hybrid DFT (HSE06) run on Nb3Ti2CN4 in P-6m2, No. 187 finished: density of states within about 0.2 eV of the Fermi energy = 0.245 states/eV per atom
r2SCAN+SOC run on TiTaIr2 in Pm, on the lattice of ZrTaIr2 finished: density of states within about 0.2 eV of the Fermi energy = 0.660 states/eV per atom, mean Fermi speed = 3.197 10⁵ m/s
DFT (PBEsol) run on La5Ag in P4/mmm, +3% biaxial strain in the (110) plane finished: density of states within about 0.2 eV of the Fermi energy = 1.469 states/eV per atom, total energy per atom referenced to zero strain = 8.419 meV/atom, half-trace of the in-plane stress tensor (compression negative) = 1.320 GPa
DFT (PBEsol) run on ScRuGa5 in P4/mmm finished: density of states within about 0.2 eV of the Fermi energy = 0.349 states/eV per atom, G_VRH = 49.51 GPa, Hill Young's modulus EH = 128.3 GPa, elastic stiffness coefficient c11 = 185.1 GPa, elastic stiffness coefficient c12 = 34.84 GPa, elastic stiffness coefficient c13 = 85.17 GPa
TASK run on MgAs2 in P21/m finished: density of states within about 0.2 eV of the Fermi energy = 0.056 states/eV per atom
DFT (r2SCAN) run on TiRh intermetallic in P2/m, No. 10 finished: density of states within about 0.2 eV of the Fermi energy = 0.865 states/eV per atom
DFT (LDA) run on Si2CGe in Pmm2, -2.25% uniaxial strain along [010] finished: density of states within about 0.2 eV of the Fermi energy = 0.119 states/eV per atom
rVV10 run on 1T-titanium diselenide, shear strain of +4.5% between the [1-100] and [0001] directions finished: density of states within about 0.2 eV of the Fermi energy = 0.339 states/eV per atom, mean Fermi speed = 3.324 10⁵ m/s, total energy per atom referenced to zero strain = 1.733 meV/atom, shear component of the stress tensor = 0.521 GPa
rVV10 run on CuGaSTe in P-3m1 finished: density of states within about 0.2 eV of the Fermi energy = 0.694 states/eV per atom, G_VRH = 6.51 GPa, Hill Young's modulus EH = 18.22 GPa, elastic stiffness coefficient c11 = 40.16 GPa, elastic stiffness coefficient c12 = 26.24 GPa, elastic stiffness coefficient c13 = 21.78 GPa
optB88-vdW run on lead cadmium tin telluride (Pb2CdSnTe4) in P4mm, No. 99, (110) biaxial strain, ε = -2.4% finished: density of states within about 0.2 eV of the Fermi energy = 0.117 states/eV per atom, total energy per atom referenced to zero strain = 13.99 meV/atom, half-trace of the in-plane stress tensor (compression negative) = -2.921 GPa
OFR2 run on Ca2RhCuGa intermetallic in Imm2, No. 44 finished: density of states within about 0.2 eV of the Fermi energy = 0.490 states/eV per atom
DFT (LDA) run on Li2PdGa intermetallic in F-43m, No. 216 finished: density of states within about 0.2 eV of the Fermi energy = 0.364 states/eV per atom, mean Fermi speed = 8.509 10⁵ m/s
OFR2 run on hexagonal Pd2Ge in P-62m, No. 189 finished: density of states within about 0.2 eV of the Fermi energy = 0.248 states/eV per atom
DFT (LDA) run on Heusler Fe2MnSi finished: density of states within about 0.2 eV of the Fermi energy = 0.966 states/eV per atom, mean Fermi speed = 1.400 10⁵ m/s, spin polarisation near the Fermi level = 98.08 %, maximum spin magnetic moment on a single atom = 2.680 Bohr magnetons
MS1 run on WTa2Mo6 in P-31m finished: density of states within about 0.2 eV of the Fermi energy = 0.460 states/eV per atom
BEEF-vdW run on Cu3Sn intermetallic in P63/mmc, No. 194, (11-20) biaxial strain, ε = +3% finished: density of states within about 0.2 eV of the Fermi energy = 0.288 states/eV per atom, total energy per atom referenced to zero strain = 7.873 meV/atom, half-trace of the in-plane stress tensor (compression negative) = 3.203 GPa
rSCAN run on ε-titanium monoxide, (10-10) biaxial strain, ε = -1.6% finished: density of states within about 0.2 eV of the Fermi energy = 0.112 states/eV per atom
DFT (PBEsol) run on Ta4W5 intermetallic in P-3m1, No. 164 finished: density of states within about 0.2 eV of the Fermi energy = 0.636 states/eV per atom, G_VRH = 102.7 GPa, Hill Young's modulus EH = 273.4 GPa, elastic stiffness coefficient c11 = 398.8 GPa, elastic stiffness coefficient c12 = 207.7 GPa, elastic stiffness coefficient c13 = 199.7 GPa
OFR2 run on TiRuNiAl intermetallic in F-43m, No. 216 finished: density of states within about 0.2 eV of the Fermi energy = 0.733 states/eV per atom, mean Fermi speed = 3.287 10⁵ m/s
BEEF-vdW run on RuNiCu intermetallic in P4mm, No. 99, lattice parameters set to CoNiCu values finished: density of states within about 0.2 eV of the Fermi energy = 1.164 states/eV per atom
DFT (r2SCAN) run on Au2CuIn2Sn in R3m finished: density of states within about 0.2 eV of the Fermi energy = 0.341 states/eV per atom
LDA (VWN) run on Ag3Ga in Pm-3m finished: density of states within about 0.2 eV of the Fermi energy = 0.331 states/eV per atom, mean Fermi speed = 10.77 10⁵ m/s
hybrid DFT (HSE06) run on white tin (tin), (110) biaxial strain, ε = -2% finished: density of states within about 0.2 eV of the Fermi energy = 0.412 states/eV per atom, mean Fermi speed = 14.45 10⁵ m/s, total energy per atom referenced to zero strain = 7.115 meV/atom, half-trace of the in-plane stress tensor (compression negative) = -2.221 GPa
MS2 run on calcium rhodium arsenide (CaRhAs) in P-6m2, No. 187 finished: density of states within about 0.2 eV of the Fermi energy = 0.736 states/eV per atom, mean Fermi speed = 4.665 10⁵ m/s